First-principles data

Crystal & Space group & Method & Highest Γ-point phonon frequency without LO–TO splitting [cm⁻¹] & Position of the strongest IR band [cm⁻¹] & Ratio of strongest-line to total infrared intensity (I_max/I_tot) [%] & Integrated intensity of the strongest infrared band [km/mol per formula unit] & Summed intensity of all IR-active modes per unit volume [km/mol per Å³] \\
\hline
LiSrH2F & P4mm & r²SCAN & 1194 & 626 & 50 & 3040 & 109.40 \\